First-principles data

According to r2SCAN+rVV10, fcc Cu(111) on orthorhombic In₄Te₃(010) (remark: this method failed a lab check: work of separation) has an ideal work of separation (W_sep) of 0.759 J/m². At the r2SCAN+rVV10 with HSE06 band edges level, I-42d CuAlS2(101) on P63mc ZnO(11-20) shows a VBO (CuAlS₂ relative to ZnO) of 1.19 eV and a CBO (CuAlS₂ relative to ZnO) of 1.80 eV. According to r2SCAN+rVV10, tetragonal MgF₂(100) on orthorhombic GeSe(100) has an ideal work of separation (W_sep) of 0.213 J/m², a minimum distance across the interface d_min of 2.94 angstrom and an interfacial dipole of 0.0352 eV. At the r2SCAN+rVV10 level, hexagonal MoP(101̄1) on B2 TmTl(110) shows an ideal work of separation (W_sep) of 3.08 J/m², a minimum distance across the interface d_min of 2.65 angstrom and a contact potential difference of 0.438 eV. At the r2SCAN meta-GGA level, PtGe2 on In2AsP(001) shows a specific interfacial energy of 0.578 J/m². According to r2SCAN+rVV10 with HSE06 band edges, P-62m Pd2Si(10-10) on Immm Rb2PtS2(011) (remark: this method failed a lab check: a barrier's change between two metals on one substrate) has a φ_Bn of 0.887 eV and a φ_Bp of 1.52 eV. According to r2SCAN+rVV10, TiSi₂(010) [Fddd] on orthorhombic AlGaN₂(100) [wurtzite (11-20)] (remark: this method failed a lab check: work of separation) has an ideal work of separation (W_sep) of 2.46 J/m². According to r2SCAN+rVV10 with HSE06 band edges, the monoclinic As₂Se₃(010)/monoclinic Li₃TaO₄(001) interface has a VBO (As₂Se₃ relative to Li₃TaO₄) of 1.91 eV and a CBO (As₂Se₃ relative to Li₃TaO₄) of -2.28 eV.